Simulation summary

With RPBE ΔSCF on r2SCAN+rVV10 geometries, we obtain for a Si atom (in Cl2Si; bonded to 2 Cl, and to 3 Pt of the surface) of reacted Si2Cl6 (split into Cl3Si (on Pt), Cl2Si (on Pt) and Cl (on Pt)) on pristine platinum (111) substrate (at a coverage of 0.94/nm²) (remark: not checked against measurements; other products may be lower) an EB(Si 2p3/2) + Φ(adsorbate-free surface) − EB(Si 2p3/2, Si bonded to 3 Cl and Si in Si2Cl6 gas) of -2.73 eV.
Calculations on a Si atom (bonded to 2 H and 2 Cl, and to O of the surface) of intact adsorbed SiH2Cl2 on bare monoclinic-phase ZrO2 (-111) substrate (at a coverage of 0.75/nm²) with r2SCAN ΔSCF on r2SCAN+rVV10 geometries (remark: not checked against measurements; at best metastable, as a reacted form is lower) yield a Si 2p3/2 core-level shift relative to Si bonded to 2 H and 2 Cl in gas-phase SiH2Cl2 of -1.91 eV, an initial-state contribution to the Si 2p3/2 core-level shift relative to Si bonded to 2 H and 2 Cl in gas-phase SiH2Cl2 of -0.33 eV and a relaxation part of the Si 2p3/2 XPS chemical shift relative to silicon bonded to 2 hydrogen and 2 chlorine atoms in gas-phase SiH2Cl2 of -1.58 eV.
Calculations on a Si atom (in C3H9Si; bonded to 3 C, and to O of the surface) of reacted SiMe3Cl (split into C3H9Si (on O) and Cl (on W)) on (110) surface of tungsten with a 2×1 superstructure of oxygen in threefold hollows at half-monolayer coverage (at a coverage of 0.88/nm²) with PBEsol ΔSCF on r2SCAN+rVV10 geometries (remark: not checked against measurements; other products may be lower) yield a vacuum-referenced Si 2p3/2 binding-energy shift (work function of the adsorbate-free surface added) vs. Si bonded to 3 C and Cl in gas-phase trimethylsilyl chloride of -0.79 eV.
Calculations on a Si atom (in C5H16NSi, which has no bond to the surface; bonded to 3 C and N) of reacted SiMe3(NMe2) (turned into C5H16NSi (with H from the slab, with no bond to the surface)) on GaAs(100)-(2×2), ending in As dimers with one H each (at a coverage of 0.78/nm²) with r2SCAN ΔSCF on r2SCAN+rVV10 geometries (remark: not checked against measurements; other products may be lower) yield a binding-energy shift ΔEB of the Si 2p3/2 level from that of Si bound to N and 3 C in gaseous (CH3)3SiN(CH3)2 of 1.23 eV, an initial-state part of the Si 2p3/2 BE shift, referenced to Si bonded to N and 3 C in gaseous SiMe3(NMe2) of 2.47 eV and a final-state effect on the Si 2p3/2 BE shift, referenced to Si bonded to N and 3 C in the gas-phase DMATMS molecule of -1.24 eV.